Calculated properties

formula, symmetry, system, method, result
LaCuSnS3, P2_1/m, (001)-plane biaxial strain: +2%, r²SCANh, calculated E_g^dir 2.388 eV
InGa3TeSeS2, Cm, -, HSE06+D3(BJ), heat of formation -0.61 eV atom⁻¹
Be4Zn4S5Se3, P3m1, -, DFT-LDA, calculated energy band gap 1.92 eV
CsMg2Hg2As3, Pmmm, -, r2SCAN meta-GGA, heat of formation -0.47 eV atom⁻¹
Cu2In, I4/mmm, -, DFT-LDA, density of electronic states g(E) within roughly 0.2 eV on either side of the Fermi level 0.241 states/eV per atom; mean carrier speed at the Fermi energy 11.67 10⁵ m/s
YNiSi, P6_3/mmc, -, HSE06 hybrid DFT, volume 18.1 Å^3/atom
MgCN2, Pnma, at 1.5 GPa, WC, calculated E_g^dir 4.357 eV
Sr2P, Pnnm, -, HSE12s, calculated energy band gap 0.00 eV